bare Mo(110) versus amorphous Si3N4 with 4.3 NH2 and 4.3 NH per nm², initial uptake of MoOF4 after the inhibitor acetylacetone (enol) (100 Pa; a layer with a one-molecule gap in each cell wherever it stays), 10 Pa precursor partial pressure by transition-state theory on optB88-vdW//r2SCAN+rVV10 (no better than guessing on published processes) (remark: r2SCAN+rVV10 missed its lab check on sticking probabilities; first steps on ideal surfaces, not a film's selectivity; one patch of a glass that a learned potential made; the limits are for a further step that takes 1 s or no time; the slab has a lower form; this approach missed its lab check on selectivity; uptake on Mo(110) may be too high) => lower bound on log10 of the ratio of uptake rates, Mo(110) to Si3N4, at 550 °C 6.7, upper limit of the common logarithm of the uptake rate on Mo(110) divided by that on Si3N4, 550 °C 7.7